DFT results

[PBEsol on HSE06 geometries] α-alumina [R-3c, #167], substitutional Fe impurity at the Al site (Fe_Al), charge 0, spin 5/2, about C3 symmetry, nucleus: Al with 6 O at 1.85 to 1.97 Å, 3.56 Å from the atom with the most spin, mean of 3 alike (remark: the isotropic part lacks core polarization): isotropic hyperfine parameter a for ²⁷Al = 1.32 MHz, ²⁷Al anisotropic hyperfine constant b (A∥ = a + 2b) = 0.50 MHz